First-principles data

With r²SCAN, we obtain for ZnBeS2 (space group P3m1) (at 300 K) a median free path (heat carriers) of 170 nm, a median speed (heat carriers) of 3.4 km/s and a median lifetime (heat carriers) of 40 ps.
Calculations on rock-salt BaSe (space group Fm-3m) (at 300 K) with r2SCAN+rVV10 yield a median free path (heat carriers) of 41 nm, a median speed (heat carriers) of 1.8 km/s and a median lifetime (heat carriers) of 20 ps.
With r²SCAN, we obtain for CaPdP2O7 (space group Imma) (at 600 K) a median free path (heat carriers) of 5.9 nm, a median speed (heat carriers) of 2.5 km/s and a median lifetime (heat carriers) of 2.5 ps.
Calculations on AgSnO(AsO4) (space group C2/c) (at 300 K) with r²SCAN yield a median free path (heat carriers) of 5.8 nm, a median speed (heat carriers) of 2.0 km/s and a median lifetime (heat carriers) of 3.4 ps.
Calculations on ZnGa2SeS3 (space group P1) (at 300 K) with r²SCAN yield a median free path (heat carriers) of 150 nm, a median speed (heat carriers) of 2.7 km/s and a median lifetime (heat carriers) of 52 ps.
With r²SCAN, we obtain for SrAl2O4 (space group P63) (at 600 K) a median free path (heat carriers) of 0.66 nm, a median speed (heat carriers) of 1.8 km/s and a median lifetime (heat carriers) of 0.42 ps.
With r2SCAN+rVV10, we obtain for PdTe2 (space group P-3m1) (at 300 K) a median free path (heat carriers) of 23 nm, a median speed (heat carriers) of 1.7 km/s and a median lifetime (heat carriers) of 12 ps.
With r²SCAN, we obtain for BaCu2F7 (space group C2/c) (at 300 K) a median free path (heat carriers) of 15 nm, a median speed (heat carriers) of 2.3 km/s and a median lifetime (heat carriers) of 5.7 ps.
Calculations on Ca4P6N12S (space group I-43m) (at 300 K) with r²SCAN yield a median free path (heat carriers) of 7.2 nm, a median speed (heat carriers) of 3.1 km/s and a median lifetime (heat carriers) of 2.8 ps.
Calculations on Mg3Nb2O8 (space group C2/m) (at 600 K) with r²SCAN yield a median free path (heat carriers) of 22 nm, a median speed (heat carriers) of 3.8 km/s and a median lifetime (heat carriers) of 5.2 ps.
Calculations on IrN2 (space group P21/c) (at 300 K) with r²SCAN yield a median free path (heat carriers) of 300 nm, a median speed (heat carriers) of 3.6 km/s and a median lifetime (heat carriers) of 72 ps.
With r²SCAN, we obtain for Ti3NbN4 (space group Pm-3m) (at 600 K) a median free path (heat carriers) of 51 nm, a median speed (heat carriers) of 4.3 km/s and a median lifetime (heat carriers) of 9.6 ps.